DFT results

hydroxyl-covered (-111) face of monoclinic-phase HfO2 with 2.3 singly coordinated and 2.3 bridging OH species per nm², reaction O-H* + Hf(NMe2)4 → O-Hf(NMe2)3* + HNMe2 (Hf(NMe2)4 = tetrakis(dimethylamido)hafnium) at a full inhibitor layer of (dimethylamino)trimethylsilane (bound by SiMe3(NMe2) + H* → SiC3H9* + C2H7N; 3.1 per nm²), 1.31 nm² supercell by ωB97M-V//r2SCAN+rVV10 (remark: not checked against measurements; from a constrained structure, not a true saddle) → transition-state energy referenced to the reactants at infinite separation 3.64 eV, transition-state energy relative to the adsorbed state 4.41 eV, ΔE_TS, inhibited minus uninhibited surface, each at its best site 6.68 eV
clean (110) facet of W, HfCl4 adsorbed on a full inhibitor layer of phenylphosphonic acid (bound by PhPO3H2 → PC6H6O3* + ½ H2; 2.0 per nm²), less one molecule per cell,, lateral cell area 1.48 nm², under 10 Pa of gas by transition-state theory on rev-vdW-DF2//r2SCAN+rVV10 (remark: not checked against measurements; with estimated vibrations) → log10(θ) at adsorption-desorption equilibrium for the intact molecule, 250 °C, reactions ignored 0.0
methylated amorphous SiO2 (a model of SiOCH), with 2.8 Si-CH3 and 1.4 OH per nm², carrying the product of O-H* + Ru(EtCp)(NC4H4) → O-Ru(EtCp)* + pyrrole, H2 adsorbed, 1.45 nm² cell by transition-state theory on rev-vdW-DF2//r2SCAN+rVV10 (remark: not checked against measurements; one patch of a glass that a learned potential made; the reference surface relaxed to a lower form; the slab may have a lower form) → k_B T² d ln k_des/dT for molecular desorption at 250 °C 0.37 eV, log10(k_des/s⁻¹) for molecular desorption at 150 °C 10.8, log10(k_des/s⁻¹) for molecular desorption at 250 °C 11.7, log10(k_des/s⁻¹) for molecular desorption at 350 °C 12.2, log10(k_des/s⁻¹) for molecular desorption at 450 °C 12.6
clean (100) surface of TiN, reaction [C6H6N]* + TiBr4 → Br* + [C6H6N]TiBr3 at a full inhibitor layer of aniline (bound by aniline → C6H6N* + ½ H2; 4.5 per nm²), 1.78 nm² supercell by optB88-vdW//r2SCAN+rVV10 (remark: not checked against measurements) → transition-state energy referenced to the reactants at infinite separation 1.60 eV, transition-state energy relative to the adsorbed state 2.17 eV
clean (0001) facet of Ru, reaction Co(CO)3(NO) → Co(CO)3(NO)* (between the inhibitors) at a full inhibitor layer of (dimethylamino)trimethylsilane (bound by SiMe3(NMe2) → SiC5H14N* + ½ H2; 1.9 per nm²), 1.57 nm² supercell by optB88-vdW//r2SCAN+rVV10 (remark: not checked against measurements; the inhibitors move aside, over an unknown barrier) → energy change of reaction from isolated reactants to adsorbed products -3.09 eV
bare Cu(111), reaction MoO2(acac)2 → C10H13MoO6* + H* (by C-H scission; MoO2(acac)2 = bis(acetylacetonato)dioxomolybdenum), 1.48 nm² cell, gas at 10 Pa by transition-state theory on optB88-vdW//r2SCAN+rVV10 (remark: r2SCAN+rVV10 missed its lab check on sticking probabilities; assumes that the H is carried off; from a constrained structure, not a true saddle; with estimated vibrations) → log10 of the site-normalized net reaction rate in s⁻¹ at 150 °C, with competing channels neglected 0.4, log10 of the site-normalized net reaction rate in s⁻¹ at 250 °C, with competing channels neglected 2.1, log10 of the site-normalized net reaction rate in s⁻¹ at 350 °C, with competing channels neglected 1.4, log10 of the site-normalized net reaction rate in s⁻¹ at 450 °C, with competing channels neglected 0.8